SrCd2F6 (space group P-31m) was studied in vdW-DF3-opt2, where its elastic Debye temperature equals 258.6 K.
Within r2SCAN, BiO2 (space group C2/c) is found to have a shortest distance from O to its first shell of neighbours of 2.090 Å and a longest distance from O to its first shell of neighbours of 2.312 Å.
W2AlC (space group P63/mmc) (-2.25% biaxial strain in the (10-10) plane) was studied in r2SCAN, where its lattice constant c equals 13.36 Å, its density equals 13.15 g/cm³, its mean distance to the nearest neighbour equals 2.261 Å, its shortest distance from Al to its first shell of neighbours equals 2.723 Å, its longest distance from Al to its first shell of neighbours equals 3.012 Å and its strain normal to the (10-10) plane equals 2.079 %.
the Mg-Li-Ag compound Mg4LiAg2 (space group R-3m) was studied in SevenNet-0 (machine-learned potential), where its energy of formation equals -0.2 eV/atom.
the calcium platinum tungsten oxide CaPtWO6 (space group P312) was studied in r²SCAN0+SOC, where its theoretical smallest direct gap equals 4.316 eV.
GaBrI2 (space group Cm) was studied in BEEF-vdW (remark: doubtful), where its hole mass (harmonic mean over directions) equals 1.240 m_e.
Within HSE06, Li2ReBr5Cl (space group P1) (remark: not the ground state) is found to have a largest spin moment on one atom of 2.171 μB.
Within r2SCAN, NaAlSnTeSe3 (space group P1) (at 6 GPa) is found to have a volume of 25 Å³/atom.
the rubidium beryllium fluoride RbBe2F5 (space group C2) ([010]–[100] shear strain: +3%) was studied in PBEsol, where its energy relative to the unstrained cell equals 0.769 meV/atom and its shear stress equals 0.569 GPa.
Within r2SCAN, the Cu-Au-In compound Cu5AuIn2 (space group I4/mmm) is found to have a density of 10.54 g/cm³, a mean distance to the nearest neighbour of 2.707 Å, a lattice constant a of 5.689 Å, a lattice constant c of 7.248 Å and a mean distance from the Cu site to its 12 nearest neighbours of 2.753 Å.
the rubidium barium arsenide RbBaAs (space group P63/mmc) was studied in PET-OMat-S (machine-learned potential), where its lowest optical phonon at the zone centre (negative if imaginary) equals 43.62 cm⁻¹.
tricopper silicide (Cu3Si) (space group P63/mmc) was studied in MACE-MPA-0 (machine-learned potential), where its energy of formation equals -0.1 eV/atom. In the lab, Cu3Si (phase not stated) shows a formation enthalpy of -13.6 kJ/mol.
Within PET-MAD-S 1.6 (machine-learned potential), the barium molybdenum nitride BaMoN2 (space group P4/nmm) (fixed BaSnN2 cell) is found to have a lowest optical phonon at the zone centre (negative if imaginary) of -191.1 cm⁻¹.
Within HSE06, MoTiSiGe3 (space group C2) is found to have a density of states within about 0.2 eV of the Fermi level of 0.252 states/eV per atom, a shear modulus (Hill average) of 107.1 GPa, a Young's modulus (Hill average) of 261.2 GPa, a Poisson's ratio (Hill average) of 0.220, a longitudinal speed of sound in a polycrystal of 6.418 km/s and a transverse speed of sound in a polycrystal of 3.846 km/s.
Within LDA, NaLiRb2S2 (space group C2) (remark: doubtful) is found to have a hole mass (harmonic mean over directions) of 1.068 m_e.
Within PBEsol, the silver cadmium tin telluride Ag2CdSnTe4 (space group I-42m) is found to have a shear modulus (Hill average) of 13.41 GPa, a Young's modulus (Hill average) of 36.56 GPa, an elastic constant C11 of 55.40 GPa, an elastic constant C12 of 39.28 GPa, an elastic constant C13 of 39.30 GPa and an elastic constant C33 of 55.03 GPa.